Formula, Symmetry, Case, Method, Remark, Result
non-crystalline SiO2 carrying 4.1 OH per nm² of surface, -, "surface O atom (bonded to Si, and to S of the adsorbate; 2.3 Å below the adsorbate-free surface's top heavy atom) beside adsorbed atomic S, surface coverage 0.69 nm⁻²", r2SCAN on r2SCAN+rVV10 geometries, "one small patch, and a learned potential made the glass; the surface is metastable, as it has a lower form; a bond of the surface opens", "Q_Bader of O (ground state) -1.35 e; net Bader charge of the core-ionized oxygen atom, core-hole charge included -0.80 e"
CoSi, P213, "free-standing 1.31 nm thick (100) film, 24 atomic layers, both faces Co/Si-terminated and cut 0.87 Å above the next Co/Si layer, 300 K, current along the more conductive in-plane <100> axis, by projection on atomic spheres", DFT (r2SCAN), "magnetic here, unlike the bulk, perhaps spuriously; functionals differ widely on its moments", fraction of the ballistic conductance carried by layer 7 from the top (Si) 0.6 %; fraction of the ballistic conductance carried by layer 8 from the top (Co) 8.7 %; fraction of the ballistic conductance carried by layer 9 from the top (Co) 7.2 %; fraction of the ballistic conductance carried by layer 10 from the top (Si) 0.4 %; fraction of the ballistic conductance carried by layer 11 from the top (Si) 0.4 %; fraction of the ballistic conductance carried by layer 12 from the top (Co) 4.6 %
amorphous Ga-Zn-O with Ga:Zn = 1:1, -, "O atom (bonded to 2 Ga and 1 Zn at 1.81 to 1.99 Å), defect-free, melt-quenched sample 2", HSE06 on r2SCAN geometries, such values missed their lab check; a learned potential made the glass, ¹⁷O quadrupole coupling C_Q (eQV_zz/h) 6.24 MHz
clean monoclinic HfO2(-111) slab, -, "surface Hf atom (bonded to 6 O and H; 0.9 Å below the adsorbate-free surface's top heavy atom) beside reacted B2H6 (rearranged), surface coverage 0.76 nm⁻²", PBEsol ΔSCF on r2SCAN+rVV10 geometries, "its lab check passed, but had no case like this; other products may be lower; less sure for a transition metal in a compound", EB(Hf 4f7/2) − EB(substrate Hf 4f7/2) 0.05 eV
beta-Si3N4 (0001) with 6.0 OH and 6.0 NH groups per nm², -, "reaction O-[C3H9Si]* + Hf(NMe2)4 → O-Hf(NMe2)3* + [C3H9Si]NMe2 (Hf(NMe2)4 = tetrakis(dimethylamido)hafnium) at a full inhibitor layer of (dimethylamino)trimethylsilane (bound by SiMe3(NMe2) + H* → SiC3H9* + C2H7N; 2.0 per nm²), less one molecule per cell,, supercell area 1.50 nm², p_gas = 10 Pa", transition-state theory on optB88-vdW//r2SCAN+rVV10, not checked against measurements; an unconfirmed saddle; the separated products may be too high; the slab has a lower form; with estimated vibrations, "log10(r_net / s⁻¹) per site at 150 °C, competing reactions neglected -18.5; log10(r_net / s⁻¹) per site at 250 °C, competing reactions neglected -13.6; log10(r_net / s⁻¹) per site at 350 °C, competing reactions neglected -11.8"
clean copper (111) surface, -, "reaction [C2H5O]* + Ru(EtCp)2 → EtCp* + [C2H5O]Ru(EtCp) (Ru(EtCp)2 = bis(ethylcyclopentadienyl)ruthenium) at a full inhibitor layer of ethanol (bound by EtOH → C2H5O* + ½ H2; 4.7 per nm²), less one molecule per cell,, supercell area 1.48 nm², p_gas = 10 Pa", transition-state theory on optB88-vdW//r2SCAN+rVV10, "not checked against measurements; a lower path may exist; an inhibitor lifts off the surface, over an unknown barrier; from a constrained structure, not a true saddle; with estimated vibrations", log10(k/s⁻¹) from the adsorbed state at 250 °C -9.1
amorphous InGaZnO4, -, "O atom (neighbours Ga at 1.89 Å (which has 4 O), Zn at 2.01 Å (4 O), Zn at 2.11 Å (4 O), In at 2.17 Å (5 O); 2.4 Å from the defect) at an O vacancy holding one H (charge +1; as H on metal; the missing O was bonded to 2 In and 1 Zn; nearest metals In at 2.1 Å, In at 2.1 Å, Zn at 2.3 Å, Ga at 2.9 Å and Zn at 3.1 Å)", LAK on r2SCAN geometries, such values missed their lab check; a learned potential made the glass; the structure isn't a minimum in HSE06, ¹⁷O quadrupole coupling C_Q (eQV_zz/h) -1.44 MHz; quadrupole asymmetry parameter η 0.74
an isolated pair of neutral Pb and Bi atoms, -, "lowest electronic state found, spin-unrestricted", scalar-relativistic r2SCAN, -, mean-square total spin ⟨S²⟩ at a distance of 1 Å 0.76; mean-square total spin ⟨S²⟩ at a distance of 1.1 Å 0.75; mean-square total spin ⟨S²⟩ at a distance of 1.2 Å 0.75; mean-square total spin ⟨S²⟩ at a distance of 1.3 Å 0.75; mean-square total spin ⟨S²⟩ at a distance of 1.4 Å 0.75; mean-square total spin ⟨S²⟩ at a distance of 1.5 Å 0.75
amorphous In2O3, -, "O atom (neighbours In at 2.09 Å (which has 6 O), In at 2.15 Å (6 O), In at 2.18 Å (6 O), In at 2.32 Å (6 O)), pristine, quenched model 2, 1 eV broadening, energies calibrated against the measured ZnO peak", r2SCAN with half a core hole, not checked against measurements; a learned potential made the glass, "σ_peak (O K-edge absorption, 1st of 3 peaks) 1.18 Mb; peak absorption cross section at the oxygen K edge (2nd peak out of 3) 1.08 Mb; O K-edge XANES intensity at the top of peak 3 of 3 (as a cross section) 0.38 Mb"
the Mo adatom on bcc Mo(111), -, "in a larger cell of 135 sites, ideal cut", RPBE, not checked against measurements; this ideal face wouldn't be stable in equilibrium, formation energy with respect to the bulk 0.18 eV
a stack of monoclinic HfO2(001) between TaN(001) electrodes, -, interface 1, hybrid DFT (HSE06), one small model of the interface; this method failed its lab check, barrier for electron emission from the metal Fermi level to the oxide conduction band edge 0.96 eV
hexagonal AlN, P63mc, "inversion boundary (IDB* model) with (10-10) boundary plane, n = 10×10²⁰ cm⁻³", LDA on r2SCAN geometries, not checked against measurements, planar fault energy 262 mJ/m²
an isolated pair of neutral He and Lu atoms, -, lowest electronic state found, scalar-relativistic r2SCAN, -, HOMO eigenvalue at an interatomic distance of 0.35 Å -4.35 eV; HOMO eigenvalue at an interatomic distance of 0.4 Å -4.27 eV; HOMO eigenvalue at an interatomic distance of 0.45 Å -4.13 eV; HOMO eigenvalue at an interatomic distance of 0.5 Å -4.18 eV; HOMO eigenvalue at an interatomic distance of 0.6 Å -3.93 eV; HOMO eigenvalue at an interatomic distance of 0.7 Å -3.71 eV
anatase TiO2, -, "(001) film strained 50% of the way to the lattice of CaRuO3, space group I41/amd, the ideal anatase cell's axes a ≤ b", DFT (PBEsol), the same calculation in PBEsol on the r2SCAN+rVV10 structure missed its lab check, high-frequency dielectric constant along a 6.87; clamped-ion permittivity along the b axis 6.87; optical permittivity ε∞ along c 6.32
the gas-phase dissociative ionization e⁻ + MoOCl2 → MoOCl⁺ + Cl + 2 e⁻, -, -, ωB97M-V//ωB97X-D3(BJ), not checked against measurements, minimum energy thermochemically required for the reaction at 0 K 12.66 eV
"C2H2–ScSi(010) adsorption system (scandium/silicon surface termination, Miller indices in the c < a < b setting)", -, -, r2SCAN+rVV10//rev-vdW-DF2, the same calculation in rev-vdW-DF2 missed its lab check on binding energies; the program warned about an electronic state, Gibbs free energy change on adsorption (harmonic) at 200 °C and 10 Pa -0.96 eV; Gibbs free energy change on adsorption (harmonic) at 300 °C and 10 Pa -0.70 eV; Gibbs free energy change on adsorption (harmonic) at 400 °C and 10 Pa -0.44 eV
H loss from HN(CH3)2* to give N(CH3)2* and H* on the Si-terminated (210) facet of HfSi (axis convention b < c < a), -, -, rev-vdW-DF2, -, "N-H bond length in the transition state (breaking bond) 1.59 Å; TS imaginary mode frequency with a frozen slab (absolute value) 761 cm-1; q_ads(TS), net Bader charge -0.63 e; zero-point energy contribution to the forward activation barrier -0.24 eV"
the aqueous cleavage of the Si-O bond of Si(OCH3)2(CH2OC(O)(C(CH3)(=CH2)))-OCH3 by OH⁻, -, "3 further explicit waters, etchant at 1 mol/L, associative path", B3LYP-D4/C-PCM, this method missed its lab check, Gibbs energy change at 25 °C on going from the structure at the foot of the ωB97M-V barrier to the one at its top 60.8 kJ mol⁻¹
the gas-phase reaction ZnMe(OCH2CF3) → ZnMe + OCH2CF3, -, -, r2SCAN-D4//PBE0-D3(BJ), not checked against measurements, ΔH_diss(298 K) of the bond 370.6 kJ mol⁻¹
reaction Ru(tmm)(CO)3(g) + CH3OH(g) → Ru(s) + CH3C(CH2)CH3(g) + HCHO(g) + 3 CO(g), -, tmm: trimethylenemethane, rev-vdW-DF2, "this method missed its lab check, putting depositions too far uphill", "reaction energy (electronic) 2.44 eV; ΔrG at 200 °C, pi = 1 bar for every gas 0.02 eV; ΔrG at 300 °C, pi = 1 bar for every gas -0.43 eV; ΔrG at 400 °C, pi = 1 bar for every gas -0.87 eV"
polar Pca2₁ HfO2 with cation-site La and anion-site F fractions of 12.5% and 6.25% respectively, -, "zero external stress, one special quasi-random Hf28La4O60F4 cell, domain-wall-free switching with interchange of the spacer and polar layers", DFT (r2SCAN), not checked against measurements; another path to the same state is lower, polarization reversal barrier 71.9 meV per formula unit
polar orthorhombic (Pca21) ZrO2 with Y on 6.25% of the cation sites and compensating vacancies on 1.56% of the O sites, -, "(001) film at +2% biaxial strain, one quasi-random Zr30Y2O63 cell", r2SCAN+rVV10, not checked against measurements, "mean static dielectric constant at fixed strain 27.6; ε⊥ (static, normal to the film plane, fixed strain) 29.9; one third of the trace of the optical dielectric tensor 4.96; static dielectric constant along the long a axis at fixed strain 22.3; ε22^S (static) 30.6; clamped static relative permittivity along the polar axis c 29.9"
the gas-phase dissociative ionization e⁻ + LiCl → Li + Cl⁺ + 2 e⁻, -, -, PBE0-D3(BJ)//ωB97X-D3(BJ), not checked against measurements, minimum energy thermochemically required for the reaction at 0 K 17.60 eV
a-InGaZnO (In:Ga:Zn = 3:1:2), -, "O atom (bonded to 1 In and 3 Zn; 3.30 Å from the defect) at an O vacancy holding one H (charge -1; as H on metal; the missing O was bonded to 3 In; nearest metals In at 1.5 Å, In at 2.2 Å, Ga at 2.5 Å, In at 2.7 Å and In at 3.5 Å)", HSE06 on r2SCAN geometries, "such values missed their lab check; a learned potential made the glass; it may ionize in a larger cell; metals trap two of the electrons, and in HSE06 such forms are almost never as stable as charge +1; includes a lasting rearrangement of the glass", ¹⁷O quadrupole coupling C_Q (eQV_zz/h) 2.27 MHz